DFT (LDA) gives famatinite-type AsCu3Se4 (+4.5% shear deformation between [110] and [001]) a calculated VBM–CBM gap of 0.0 eV. When unstrained AsCu3Se4 (I-42m) is measured, the band gap is 0.88 eV (298 K).
hybrid DFT (HSE06) predicts that LaO2 (C2/m) has a calculated VBM–CBM gap of 5.3 eV.